First-principles data

formula  method  remark  reaction energy at infinite separation of the adsorbed species [eV]
CH2C(O)CHCHCHCHCH(a) → CH2C(O)CHCHCH(a) + C2H2(a) on the molybdenum (110) surface  optB88-vdW//rev-vdW-DF2  not checked against measurements  -0.88
reaction of adsorbed cyclo[C(CHC)CH(O)CCHCHCH] with adsorbed O to adsorbed cyclo[C(CHC)CCHCHCCH(O)] and OH on Ru(10-15)  rev-vdW-DF2  not checked against measurements  0.50